First-principles data

According to r²SCAN, ZnAg2Ba2O2Se2 (space group I4/mmm) has a mean atoms-in-molecules (AIM) charge on Ag of 0.25 e, a mean atoms-in-molecules (AIM) charge on Ba of 1.48 e, a mean atoms-in-molecules (AIM) charge on Zn of 1.18 e, a mean atoms-in-molecules (AIM) charge on O of -1.37 e and a mean atoms-in-molecules (AIM) charge on Se of -0.96 e.

At the r²SCAN level, Ni2Ti6N (space group C2/m) shows a mean atoms-in-molecules (AIM) charge on Ti of 0.99 e, a mean atoms-in-molecules (AIM) charge on Ni of -2.01 e and a mean atoms-in-molecules (AIM) charge on N of -1.93 e.

According to r²SCAN, Hf2Pt2CuZn (space group Ibam) has a mean atoms-in-molecules (AIM) charge on Hf of 1.85 e, a mean atoms-in-molecules (AIM) charge on Pt of -1.89 e, a mean atoms-in-molecules (AIM) charge on Cu of -0.15 e and a mean atoms-in-molecules (AIM) charge on Zn of 0.22 e.

At the r²SCAN level, Pd2Fe3 (space group P4/mmm) shows a mean atoms-in-molecules (AIM) charge on Fe of 0.39 e and a mean atoms-in-molecules (AIM) charge on Pd of -0.59 e.

According to r²SCAN, Pd4Ni3V2 (space group C2/m) has a mean atoms-in-molecules (AIM) charge on V of 1.24 e, a mean atoms-in-molecules (AIM) charge on Ni of -0.12 e and a mean atoms-in-molecules (AIM) charge on Pd of -0.53 e.

According to r²SCAN, GaPd12La4 (space group Im-3m) has a mean atoms-in-molecules (AIM) charge on La of 1.55 e, a mean atoms-in-molecules (AIM) charge on Pd of -0.55 e and a mean atoms-in-molecules (AIM) charge on Ga of 0.36 e.

According to r²SCAN, anti-ThCr2Si2-type BiHo2O2 has a mean atoms-in-molecules (AIM) charge on Ho of 2.02 e, a mean atoms-in-molecules (AIM) charge on Bi of -1.23 e and a mean atoms-in-molecules (AIM) charge on O of -1.41 e.

At the r2SCAN+rVV10 level, C20H13N3S (space group P-1) shows a mean atoms-in-molecules (AIM) charge on C of 0.14 e, a mean atoms-in-molecules (AIM) charge on H of 0.07 e, a mean atoms-in-molecules (AIM) charge on N of -1.29 e and a mean atoms-in-molecules (AIM) charge on S of 0.18 e.

According to r²SCAN, Ni4La2Ge3Si (space group P-4m2) has a mean atoms-in-molecules (AIM) charge on La of 1.54 e, a mean atoms-in-molecules (AIM) charge on Ni of -0.46 e, a mean atoms-in-molecules (AIM) charge on Ge of -0.39 e and a mean atoms-in-molecules (AIM) charge on Si of -0.08 e.

At the r²SCAN level, Sn2AgLa5 (space group I4/mmm) shows a mean atoms-in-molecules (AIM) charge on La of 0.80 e, a mean atoms-in-molecules (AIM) charge on Ag of -0.84 e and a mean atoms-in-molecules (AIM) charge on Sn of -1.59 e.

According to r2SCAN+U, CuTa2O6 (space group Immm) has a mean atoms-in-molecules (AIM) charge on Cu of 1.24 e, a mean atoms-in-molecules (AIM) charge on Ta of 3.07 e and a mean atoms-in-molecules (AIM) charge on O of -1.23 e.

According to r²SCAN, Pd7B3 (space group P63mc) has a mean atoms-in-molecules (AIM) charge on Pd of -0.09 e and a mean atoms-in-molecules (AIM) charge on B of 0.21 e.

At the r2SCAN+rVV10 level, C28H28N2O8 (space group P-1) shows a mean atoms-in-molecules (AIM) charge on C of 0.37 e, a mean atoms-in-molecules (AIM) charge on H of 0.05 e, a mean atoms-in-molecules (AIM) charge on O of -1.18 e and a mean atoms-in-molecules (AIM) charge on N of -1.24 e.

According to r2SCAN+rVV10, YNa2RbCl6 (space group R3) has a mean atoms-in-molecules (AIM) charge on Rb of 0.87 e, a mean atoms-in-molecules (AIM) charge on Na of 0.88 e, a mean atoms-in-molecules (AIM) charge on Y of 2.19 e and a mean atoms-in-molecules (AIM) charge on Cl of -0.81 e.

At the r2SCAN+rVV10 level, Au2NaSb2 (space group C2/m) shows a mean atoms-in-molecules (AIM) charge on Na of 0.85 e, a mean atoms-in-molecules (AIM) charge on Au of -0.54 e and a mean atoms-in-molecules (AIM) charge on Sb of 0.11 e.

According to r²SCAN, Ba2RhIrZn6 (space group R-3m) has a mean atoms-in-molecules (AIM) charge on Ba of 1.28 e, a mean atoms-in-molecules (AIM) charge on Rh of -1.11 e, a mean atoms-in-molecules (AIM) charge on Ir of -1.39 e and a mean atoms-in-molecules (AIM) charge on Zn of -0.01 e.

At the r²SCAN level, V4CrMn5 (space group P4/mmm) shows a mean atoms-in-molecules (AIM) charge on V of 0.57 e, a mean atoms-in-molecules (AIM) charge on Cr of 0.19 e and a mean atoms-in-molecules (AIM) charge on Mn of -0.49 e.

At the r2SCAN+rVV10 level, Ga2BaPo4 (space group I422) shows a mean atoms-in-molecules (AIM) charge on Ba of 1.39 e, a mean atoms-in-molecules (AIM) charge on Ga of 0.52 e and a mean atoms-in-molecules (AIM) charge on Po of -0.61 e.

At the r²SCAN level, Sc2CO (space group Pmmn) shows a mean atoms-in-molecules (AIM) charge on Sc of 1.81 e, a mean atoms-in-molecules (AIM) charge on C of -2.13 e and a mean atoms-in-molecules (AIM) charge on O of -1.49 e.

According to r²SCAN, CuZr2Ge4 (space group Cmcm) has a mean atoms-in-molecules (AIM) charge on Zr of 1.50 e, a mean atoms-in-molecules (AIM) charge on Cu of -0.17 e and a mean atoms-in-molecules (AIM) charge on Ge of -0.71 e.

At the r²SCAN level, AlPtNi4 (space group C2/m) shows a mean atoms-in-molecules (AIM) charge on Ni of -0.16 e, a mean atoms-in-molecules (AIM) charge on Pt of -1.45 e and a mean atoms-in-molecules (AIM) charge on Al of 2.09 e.

At the r²SCAN level, InAgRhSc (space group F-43m) shows a mean atoms-in-molecules (AIM) charge on Sc of 1.59 e, a mean atoms-in-molecules (AIM) charge on Rh of -1.25 e, a mean atoms-in-molecules (AIM) charge on Ag of -0.60 e and a mean atoms-in-molecules (AIM) charge on In of 0.26 e.

At the r²SCAN level, ZnGaAsS (space group R3m) shows a mean atoms-in-molecules (AIM) charge on Zn of 0.87 e, a mean atoms-in-molecules (AIM) charge on Ga of 0.89 e, a mean atoms-in-molecules (AIM) charge on As of -0.79 e and a mean atoms-in-molecules (AIM) charge on S of -0.97 e.

At the r²SCAN level, Ga5PtIrLa (space group Imm2) shows a mean atoms-in-molecules (AIM) charge on La of 1.62 e, a mean atoms-in-molecules (AIM) charge on Ir of -1.51 e, a mean atoms-in-molecules (AIM) charge on Pt of -1.50 e and a mean atoms-in-molecules (AIM) charge on Ga of 0.28 e.